compound	space group	system	theory	ballistic conductance per area (across the (001) plane) [×10¹⁵ S/m²]	ballistic conductance per area (across the (100) plane) [×10¹⁵ S/m²]	ballistic conductance per area (across the (010) plane) [×10¹⁵ S/m²]	ballistic conductance per area (across the (110) plane) [×10¹⁵ S/m²]	ballistic conductance per area (across the (101) plane) [×10¹⁵ S/m²]	ballistic conductance per area (across the (011) plane) [×10¹⁵ S/m²]
BaPtAs2	Cmcm	relaxed using the r2SCAN functional, c the shortest axis and b the longest	r²SCAN	0.397	0.356	0.183	0.349	0.405	0.389
hafnium diarsenide	Pnma	r²SCAN geometry, b < a < c setting	r²SCAN + spin-orbit coupling	0.0470	0.0920	0.0674	0.0764	0.0809	0.0660